Computed values

Cs<sub>2</sub>RbVTe<sub>3</sub>Se in Pmn2<sub>1</sub> was studied in r2SCAN+rVV10, where its net magnetic moment equals 0.00 μB per atom. Within r2SCAN+U, NiSnSi<sub>2</sub>O<sub>7</sub> in C2 is found to have a net magnetic moment of 0.00 μB per atom. Within r2SCAN+rVV10, NdPO4 in I41/amd (remark: 4f moments left out) is found to have a net magnetic moment of 0.00 μB per atom. Within r2SCAN+rVV10, Cd2SbI in Pna21 is found to have a net magnetic moment of 0.00 μB per atom. Ca<sub>2</sub>HgGe in Fm-3m was studied in r2SCAN meta-GGA, where its net magnetic moment equals 0.00 μB per atom. Within r2SCAN meta-GGA, Zr<sub>6</sub>CN<sub>5</sub> in P-31m is found to have a net magnetic moment of 0.00 μB per atom. Within optB86b-vdW, LaMgSb<sub>2</sub> in Pbcm is found to have a net magnetic moment of 0.00 μB per atom. HfPt<sub>15</sub>In<sub>2</sub>Sn<sub>2</sub> in P4/mmm was studied in r2SCAN meta-GGA, where its net magnetic moment equals 0.00 μB per atom.